According to PBEsol, YAlN2 in P3m1, no. 156 has a bulk modulus of 138 GPa.